Computed values

| Compound | Space group | Functional | Volumetric mass density [g/cc] | Formation energy ΔE<sub>cp</sub> relative to the most competing phases [meV/atom] | E<sub>coh</sub> per atom [eV/atom] |
|---|---|---|---|---|---|
| Li<sub>3</sub>PS<sub>4</sub> (lithium thiophosphate) | I-42m | DFT-r2SCAN | 1.91 | 10 | 3.56 |